When O4 Pb1 Pd1 (P2/m) is calculated with r2SCAN, the V/N is 12.2 Å³/atom. We ran r2SCAN+U+rVV10 on Cs2 I4 Mn1 (Pnma) and found that its V/N is 46.6 Å³/atom. When Ni1 O2 (Pnnm) is calculated with PBE, the V/N is 8.9 Å³/atom. We ran r2SCAN+U+rVV10 on Cl5 H1 Rb2 V2 (Amm2) and found that its V/N is 24.1 Å³/atom. We ran r2SCAN on Co1 Ga8 Ti2 (P4/mmm) and found that its V/N is 15.1 Å³/atom. We ran PBE on Na3TaO4 (P2/c) and found that its V/N is 12.6 Å³/atom. We ran PBE on MoIr6Sn (P-6m2) and found that its V/N is 15.2 Å³/atom. When Ba1 H4 Pd1 Sr1 (Pnma) is calculated with r2SCAN, the V/N is 15.6 Å³/atom. We ran r2SCAN on Mg1 Pt1 Si1 (Pnma) and found that its V/N is 16.0 Å³/atom. When Ca2 Cu1 Mn1 Si2 (P4/nmm) is calculated with r2SCAN, the V/N is 19.9 Å³/atom. When Bi5 Ge1 Pt3 (P31m) is calculated with r2SCAN+rVV10, the V/N is 24.7 Å³/atom. We ran r2SCAN on Ba3 N1 Sn1 (P4/mmm) and found that its V/N is 34.0 Å³/atom.